## rhombohedral Al4C3 [R-3m]
PBEsol, with HSE06's band energies results
magnitude of the thermoelectric power α for electron doping of 10¹⁸ cm⁻³ within that model: 470 μV K⁻¹
electron density-of-states effective mass (HSE06): 0.97 m_0
product of the electron mobility and the 3/2 power of the relative DOS effective mass: 280 cm² V⁻¹ s⁻¹